Simulation summary

- tetragonal Fe2B (#140), at 16 GPa: HSE03 (remark: without LO-TO splitting) ω_max(Γ) 618 cm^-1
- orthorhombic NiPt2Mg (#65), +2.25% shear strain between [010] and [100]: r2SCAN (remark: without LO-TO splitting) ω_max(Γ) 333 cm^-1
- monoclinic ordered CuAlSe0.5S1.5 (#5), +1% uniaxial strain along [010]: PET-OMAD-S (machine-learned potential) (remark: without LO-TO splitting) ω_max(Γ) 425 cm^-1
- TiNbRu3Ga (Amm2), -1.5% uniaxial strain along [001]: PET-OMat-S (machine-learned potential) (remark: without LO-TO splitting) ω_max(Γ) 271 cm^-1
- tetragonal PtTi2 (#139): LDA (remark: without LO-TO splitting) ω_max(Γ) 333 cm^-1
- Ti4SnN2O (P-6m2): PET-OMat-S (machine-learned potential) (remark: without LO-TO splitting) ω_max(Γ) 609 cm^-1
- cubic ordered Ta0.5Nb0.5 (#227): PBEsol (remark: without LO-TO splitting) ω_max(Γ) 205 cm^-1
- Mg3Zn2Te5 (I-4m2): r2SCAN+D3(BJ) (remark: without LO-TO splitting) ω_max(Γ) 304 cm^-1